DFT results

## gaseous NiHF, name: fluorohydridonickel
binary-encounter-Bethe (BEB) theory on Hartree-Fock orbitals with an ωB97M-V threshold results
remark: not checked against measurements; its ionization threshold is unsure; Hartree-Fock's electronic state may differ from DFT's
total ionization cross section at an incident electron energy of 12 eV: 0.0176 Å²
total ionization cross section at an incident electron energy of 15 eV: 0.295 Å²
total ionization cross section at an incident electron energy of 20 eV: 1.08 Å²
total ionization cross section at an incident electron energy of 30 eV: 2.39 Å²
total ionization cross section at an incident electron energy of 50 eV: 3.62 Å²
total ionization cross section at an incident electron energy of 70 eV: 4.08 Å²

## the gas-phase dissociative ionization e⁻ + Ge(NHMe)(NEtMe) → Ge(NHMe)⁺ + NEtMe + 2 e⁻
B2GP-PLYP-D3(BJ)//ωB97X-D3(BJ) results
remark: not checked against measurements
thermochemical threshold at 0 K: 9.69 eV

## cobalt atom replacing selenium in a free-standing 2H-WSe₂ monolayer
DFT-HSE06 results
favored charge state with the Fermi energy at the gap centre: 0.00 e
upper limit of the stable charge-state range: 1 e
lowest accessible stable charge state q: -1 e

## wurtzite GaN, W at an interstitial site (Wᵢ), net spin 1 μB at charge +3 and 2 μB at charge +2, in a metastable form at charge +2
HSE06 + one-dimensional multiphonon theory results
remark: from an extrapolated curve; near or past the s-wave limit, so it only shows fast capture; depends on where the coupling is taken; such values missed their lab check badly, and real capture can be far faster
direct MPE electron capture cross section at 300 K (initial charge +3): 5.5e-14 cm²
direct MPE electron capture cross section at 150 K (initial charge +3): 5.2e-14 cm²
direct MPE electron capture cross section at 450 K (initial charge +3): 7.3e-14 cm²
electron capture coefficient Cn at 300 K by direct multiphonon capture, initial charge state +3: 1.4e-06 cm³/s
local Arrhenius activation energy of the electron-capture cross-section σn at about 300 K, trap charge +3 before capture: 0.01 eV

## amorphous InGaZnO₄ (a-InGaZnO₄), O atom (neighbours Ga at 1.87 Å (which has 4 O), Zn at 2.07 Å (2 O), In at 2.16 Å (5 O), Zn at 2.17 Å (4 O); 3.56 Å from the defect) at an O vacancy holding one H (charge -1; as H on metal; the missing O was bonded to 1 Ga and 2 Zn; nearest metals Zn at 1.9 Å, Ga at 2.0 Å, Zn at 2.1 Å, Ga at 2.6 Å and Zn at 2.9 Å)
LAK ΔSCF on r2SCAN geometries results
remark: not checked against measurements; a learned potential made the glass; metals trap two of the electrons, and in HSE06 such forms are almost never as stable as charge +1; includes a lasting rearrangement of the glass; without the cell's charged background, about 0.2 eV higher per unit of positive charge
EB(O 1s) − ⟨EB(O 1s, defect-free film)⟩: 0.41 eV

## a-InGaZnO (In:Ga:Zn = 5:1:6), O atom (bonded to 2 In and 1 Zn; 2.84 Å from the defect) at an O vacancy (charge +2; the missing O was bonded to 2 In and 2 Zn; nearest metals Zn at 1.9 Å, In at 2.2 Å, In at 2.3 Å, Zn at 2.6 Å and Ga at 3.2 Å)
LAK on r2SCAN geometries results
remark: such values missed their lab check; a learned potential made the glass
¹⁷O quadrupolar coupling constant C_Q: 4.34 MHz

## gaseous BCl2(OSiH3)⁺, doublet, cation of: dichloro(siloxy)borane
ωB97X-D3(BJ) results
minimum center–ligand bond length r(B–Cl): 1.692 angstrom
longest center-to-ligand B–Cl distance: 1.866 angstrom
B–O interatomic distance: 1.337 angstrom
θ(Cl–B–Cl): 117 deg
minimum bond angle θ(Cl–B–O): 113 deg
max. bond angle Cl-B-O: 130 deg

## an isolated pair of neutral Li and Ar atoms, lowest electronic state found, spin-unrestricted
scalar-relativistic Hartree-Fock results
remark: unlike r2SCAN's
2M_S at R = 0.05 Å: 1
2M_S at R = 0.07 Å: 1

## a-InGaZnO (In:Ga:Zn = 3:1:1), O atom (neighbours In at 2.01 Å (which has 5 O), In at 2.08 Å (6 O), In at 2.16 Å (5 O); 2.69 Å from the defect) at an O vacancy (charge +2; the missing O was bonded to 2 In and 2 Zn; nearest metals Zn at 2.2 Å, In at 2.4 Å, In at 2.5 Å, Zn at 2.7 Å and Ga at 3.4 Å)
HSE06 ΔSCF on r2SCAN geometries results
remark: not checked against measurements; a learned potential made the glass; without the cell's charged background, about 0.2 eV higher per unit of positive charge
EB(O 1s) − ⟨EB(O 1s, defect-free film)⟩: -0.18 eV

## clean Mo(110), surface Mo atom (bonded to 10 Mo, and to O and Cl of the adsorbate; 0.2 Å above the adsorbate-free surface's top heavy atom) beside intact adsorbed MoO2Cl2, coverage 0.89 per nm²
r2SCAN+rVV10 results
remark: partly dissociated, with a bond stretched by over 18%; at best metastable, as a reacted form is lower
lower end of the Mo–Mo bond-length range: 2.67 angstrom
maximum Mo–Mo bond length: 3.22 angstrom
Mo(surface)-O(adsorbate) bond distance: 2.19 angstrom
Mo(surface)-Cl(adsorbate) bond distance: 2.52 angstrom

## clean W(110), reaction [C5H7O2]* + MoOCl4 → Cl* + [C5H7O2]MoOCl3* at a full inhibitor layer of acetylacetone (enol) (bound by Hacac → C5H7O2* + ½ H2; 2.7 per nm²), 1.48 nm² cell, gas at 10 Pa
transition-state theory on optB88-vdW//r2SCAN+rVV10 results
remark: not checked against measurements; each molecule is taken to wait as the bound ion; from a constrained structure, not a true saddle; other bonds change too; the adsorbed precursor is ionized, so this holds only at about one per cell; the product can fall back, so it assumes a further step that takes 1 s; the top may be a constrained point on the way into the layer; with estimated vibrations
base-10 logarithm of the per-site net rate in s⁻¹ at 250 °C, assuming no competing reactions: -6.4
base-10 logarithm of the per-site net rate in s⁻¹ at 400 °C, assuming no competing reactions: -6.2
base-10 logarithm of the per-site net rate in s⁻¹ at 550 °C, assuming no competing reactions: -7.6

## a-InGaZnO (In:Ga:Zn = 2:1:1), O atom (of a hydroxyl; neighbours Ga at 2.03 Å (which has 5 O), In at 2.30 Å (4 O); H at 0.980 Å; 0.98 Å from the defect) at interstitial H (charge -1; as a hydroxyl; nearest metals Ga at 2.4 Å, Ga at 2.7 Å, In at 2.7 Å, Ga at 2.8 Å and Ga at 3.1 Å)
LAK on r2SCAN geometries results
remark: such values missed their lab check; a learned potential made the glass; the structure isn't a minimum in HSE06; it may ionize in a larger cell; metals trap two of the electrons, and in HSE06 such forms are almost never as stable as charge +1; the sign means little, as η is near 1
¹⁷O quadrupolar coupling constant C_Q: -5.43 MHz
quadrupolar asymmetry: 0.95

## the reaction acac* + HCOOH* → Hacac* + HCOO* on Cu(111), Hacac: acetylacetone (enol), acac: acetylacetonate
harmonic transition-state theory on rev-vdW-DF2 results
remark: this method missed its lab check on barriers; no saddle, as the path falls straight to the products
log10 of the site-normalized forward rate constant in s⁻¹ at unit coverages, 200 °C: 13.0
log10 of the site-normalized forward rate constant in s⁻¹ at unit coverages, 300 °C: 13.0
log10 of the site-normalized forward rate constant in s⁻¹ at unit coverages, 400 °C: 12.7
300 °C reverse rate constant per site at unit coverages, log10(k/s⁻¹): 9.1

## near-interface H interstitial at SiO₂ on GaN(1-100), 5.7 Å into the GaN from interface 1, bonded to 1 Ga + 1 N at charge +1, bonded to 3 Ga at charge -1
DFT-HSE06 results
remark: one site in one model; a metastable level; the H stays a proton, with its electrons on the stack's own atoms; this method missed its lab check
energy of the 0/-1 transition level relative to the valence-band edge of GaN: 2.18 eV
Ec − E(0/-1), GaN: 1.03 eV
Fermi level above the amorphous SiO₂ VBM at which charge states 0 and -1 have equal formation energy: 3.07 eV
depth of the (0/-1) defect level below the conduction band edge of amorphous SiO₂: 4.40 eV

## gas-phase reaction NbHCl4 → NbCl3 + HCl
ωB97M-V results
remark: not checked against measurements; spin-contaminated; the products need a change of spin
single-step barrier height in enthalpy at 298 K: 160.7 kJ mol⁻¹
single-step Gibbs free energy barrier at 298 K and 1 bar: 153 kJ mol⁻¹
single-step Gibbs free energy barrier at 500 K and 1 bar: 150 kJ mol⁻¹
single-step Gibbs free energy barrier at 700 K and 1 bar: 148 kJ mol⁻¹
activation entropy ΔS‡ at T = 298 K and p = 1 bar for a single step: 24 J/(mol K)

## Zr (#194), N at a vacancy trap site, N next to 5 Zr, including the vacancy's formation, N taken from NH3 with release of H2
PBEsol on rescaled r2SCAN geometries results
remark: not checked against measurements; a site further from the vacancy may bind it more
solution energy E_sol excluding zero-point energy: -0.09 eV
dissolution energy with r2SCAN zero-point correction: -0.52 eV